Simulation summary

When the Cr_Si defect in 4H-silicon carbide (4H polytype, charge -2, spin 2, on the quasi-cubic site of Si, about C3v symmetry, nucleus: C with 4 Si at 1.86 to 1.90 Å, 4.78 Å from the atom with the most spin, mean of 6 alike) is calculated with hybrid DFT (HSE06), the isotropic ¹³C hyperfine coupling constant is 3.53 MHz, the dipolar part of the ¹³C hyperfine interaction, (A∥ − A_iso)/2 is 0.37 MHz, the integrated spin magnetization in the atom's Voronoi volume is 0.010 electrons, the spin-up minus spin-down s occupation in the atom's PAW sphere is 0.002 electrons and the integrated p spin density inside the atomic PAW sphere is 0.004 electrons.
When the As_C defect in C (carbon) (space group Fd-3m, no. 227) (charge 0, spin 1/2, about C3v symmetry, nucleus: C with 3 C at 1.52 Å and 1 As at 1.79 Å, 1.79 Å from the atom with the most spin) is calculated with PBEsol on HSE06 geometries (remark: the cell is far too small for this state), the isotropic ¹³C hyperfine coupling constant is 73.4 MHz, the dipolar part of the ¹³C hyperfine interaction, (A∥ − A_iso)/2 is 1.69 MHz and the integrated spin magnetization in the atom's Voronoi volume is 0.026 electrons.
We ran r2SCAN on HSE06 geometries on the C_O-v_O complex in polar orthorhombic hafnium oxide (space group Pca21, no. 29) (charge -1, spin 1/2, on the O site with 3 Hf at a mean 2.10 Å and the O site with 4 Hf at a mean 2.18 Å, about C1 symmetry, nucleus: C with 4 Hf at 2.08 to 2.17 Å, part of the defect, 4.42 Å from the atom with the most spin) (remark: this charge is never the stable one; the electron may be partly the host's own; in a test radical the isotropic part was over 25% off the all-electron value) and found that its isotropic ¹³C hyperfine coupling constant is 16.1 MHz and its dipolar part of the ¹³C hyperfine interaction, (A∥ − A_iso)/2 is 5.72 MHz.
When the C_Si-Cr_i complex in diamond cubic silicon (charge 0, spin 2, about Cs symmetry, nucleus: C with 3 Si at 1.91 to 1.94 Å and 1 Cr at 2.08 Å, part of the defect, 2.08 Å from the atom with the most spin) is calculated with PBEsol on HSE06 geometries (remark: rough, as it's sensitive to the k-mesh), the isotropic ¹³C hyperfine coupling constant is -2.19 MHz and the dipolar part of the ¹³C hyperfine interaction, (A∥ − A_iso)/2 is -1.34 MHz.